Calculated properties

HSE06 gives Ca4SeSF4 (Cmmm) a mean separation ⟨d⟩ between sulfur and its 20 closest neighbors of 3.442 angstrom.